First-principles data

Crystal; Space group; Case; Theory; Remark; ΔEf [eV]
Pb₆SSe₂Te₃; P1, triclinic; neutral V(Pb) defect (next to 2 Se and 4 Te), 24-atom cell, chemical potentials of the pure elements; PET-MAD-S 1.6 (machine-learned potential); -; 1.3
B3N2P; C222; neutral N-on-P antisite, 24-atom cell, from the pure elements; DFT-LDA; doubtful: it includes the strain energy of another functional's geometry; -2.6